First-principles data

LAK on r2SCAN geometries run on amorphous phase of InGaZnO4 (270 K/ps quench), O atom (bonded to 3 In at 2.07 to 2.14 Å), defect-free quenched configuration #2 (remark: such values missed their lab check; a learned potential made the glass) finished: ¹⁷O NMR quadrupolar coupling parameter C_Q = 5.17 MHz